First-principles data

orthorhombic CuS4SbSn in Imma was studied in HISS, where its density of electronic states g(E) within roughly 0.4 eV on either side of the Fermi level equals 0.058 states/eV per atom.
Within r2SCAN meta-GGA, a neutral Ca vacancy defect (Vac_Ca) in tetragonal AlAu3Ca2Ga4 in P-4m2 (30-atom host supercell) is found to have a mean radial shift ⟨Δr⟩ of the defect's first neighbours (negative if inward) of -0.008 angstrom and a maximum atomic displacement in the host lattice of 0.109 angstrom.
Within HSE06 hybrid DFT, a Rb substitutional on K in orthorhombic K2CoS2 in Ibam, orthorhombic (site fraction 1/12) (remark: not the ground state) is found to have a calculated largest gap near EF of 2.713 eV, a calculated energy gap between occupied and unoccupied states of 2.713 eV, a total magnetic moment per cell of 18 μ_B and a largest local magnetic moment (spin contribution) of 2.590 μ_B.
A neutral Pt antisite on the Ga site (Pt_Ga) in tetragonal GaIrMnPt in I-4m2 (32-atom host supercell) was studied in r2SCAN meta-GGA, where its density of electronic states g(E) within roughly 0.4 eV on either side of the Fermi level equals 0.318 states/eV per atom, its spin polarization around the Fermi energy equals -5.52 %, its total magnetic moment per cell equals 0.983 μ_B and its largest local magnetic moment (spin contribution) equals 3.967 μ_B.
Within r2SCAN+D3(BJ), an As dopant on a Se site (As_Se) (site 2 of 3) in a sheet of ordered MoS0.5Se1.5 (sublattice concentration 1/18) (remark: doubtful) is found to have a WF of 5.89 eV.
Within HSE06 hybrid DFT, orthorhombic Cr4Ni (010) in Fmmm (thickness t = 3.9 Å) is found to have a WF of 4.77 eV.
Pb substituting for Si (site 1 of 3) in Ru6ZnSi5 in C2/m (1 in 10) was studied in r2SCAN meta-GGA, where its ΔE_sub equals 3.84 eV.
Within DFT-LDA, a neutral Li vacancy defect (Vac_Li) (next to 4 Li and 4 Mg) in cubic Li2MgSi in F-43m (64-atom host supercell) is found to have a largest local magnetic moment (spin contribution) of 0.020 μ_B.